DFT results

Compound & Space group & System & Method & Remark & Highest phonon wavenumber at q = 0 (without LO–TO splitting) [cm^-1] \\
\hline
TiTaNb$_2$ & Fm-3m & with the lattice vectors of TiTaMo$_2$ & LDA & without LO-TO splitting & 250 \\
AgCu2Sn2 & P-6m2 & - & PET-MAD-S 1.6 (machine-learned potential) & without LO-TO splitting & 211 \\
TiAgB & Cmcm & -1.2% equibiaxial strain in (100) & MACE-MPA-0 (machine-learned potential) & without LO-TO splitting & 805 \\
ScAgO & P4/nmm & - & AM05 & without LO-TO splitting & 589 \\
LiPd$_5$As & P4/mmm & - & r²SCAN & without LO-TO splitting & 323 \\
In$_2$Au$_2$Sn & P-3m1 & - & MACE-MPA-0 (machine-learned potential) & without LO-TO splitting & 121 \\
Hf$_2$CuH$_2$ & I4/mmm & - & HSE06 & doubtful: it relaxed to a cell whose proportions differ from the given one's by over 8%; without LO-TO splitting & 1297 \\
SrLaAg$_2$P$_2$ & P-3m1 & - & PBEsol & without LO-TO splitting & 277 \\
TaSi2C3 & P63mc & - & MACE-MPA-0 (machine-learned potential) & without LO-TO splitting & 743 \\
Ti$_2$Ru$_3$Bi$_2$ & R3m & with the lattice vectors of Ti$_2$Ru$_3$Sb$_2$ & PET-MAD-S 1.6 (machine-learned potential) & without LO-TO splitting & 268 \\
Fe$_2$CoGe & P4/mmm & with the lattice vectors of Fe$_2$SiGe & PBEsol & without LO-TO splitting & 302 \\
AgHgAlTe3 & Cm & - & PET-OMat-S+D3(BJ) (machine-learned potential) & without LO-TO splitting & 325 \\
Nb4C2SeSTe2 & Cm & +0.5% biaxial strain in the (100) plane & r2SCAN+D3(BJ) & without LO-TO splitting & 588 \\
GeF$_4$ & I-43m & - & rVV10 & without LO-TO splitting & 701 \\
TiIn & P4/mmm & - & LDA & without LO-TO splitting & 252 \\
GaSb$_2$BP$_4$ & Pm & - & PBEsol & without LO-TO splitting & 723 \\
L12 NiPt$_3$ & - & - & PBEsol & without LO-TO splitting & 213 \\
hcp Ru & P63/mmc & +2% uniaxial strain along [1-100], other dimensions held & GFN1-xTB (tight binding) & without LO-TO splitting & 187 \\
LaAu2Pb2 & I4/mmm & - & HSEsol & without LO-TO splitting & 149 \\
Ga$_4$PBiSb$_2$ & Pmm2 & - & HSE06 & without LO-TO splitting & 335 \\
RbNbS3 & Amm2 & - & PBEsol & without LO-TO splitting & 402 \\
Ta$_2$Ru & I4/mmm & - & PBEsol & without LO-TO splitting & 204 \\
SiSH2 & Cm & - & rev-vdW-DF2 & without LO-TO splitting & 4262 \\
Cu$_3$Sn & P6$_3$/mmc & +3% biaxial strain in (11-20), no Poisson relaxation & PET-MAD-S 1.6 (machine-learned potential) & without LO-TO splitting & 183 \\
Y$_2$Fe$_2$CSi$_2$ & C2/m & pressurized to 6 GPa & HSE06 & without LO-TO splitting & 875 \\
OsSi4P4 & P1 & +1.5% uniaxial strain along [010] & r²SCAN & without LO-TO splitting & 522 \\
BaSrNb$_2$O$_6$ & Fm-3m & pressurized to 2.5 GPa & r²SCAN & without LO-TO splitting & 737 \\
Sr$_3$CuAg$_2$As$_3$ & R32 & - & PET-OMat-S (machine-learned potential) & without LO-TO splitting & 208 \\
GaAl$_3$Sb$_4$ & P-4m2 & - & PBEsol & without LO-TO splitting & 334 \\
LaCd$_3$Al$_2$ & P6/mmm & - & HSE06 & without LO-TO splitting & 284 \\
Cd2Hg2ZnS5 & I-4m2 & -1.5% biaxial strain in the (001) plane, other dimensions held & Stillinger-Weber (force field) & without LO-TO splitting & 447 \\
Cs$_2$PuCl$_6$ & P-3m1 & +2.4% biaxial strain in (11-20), no Poisson relaxation & r²SCAN & doubtful; without LO-TO splitting & 310 \\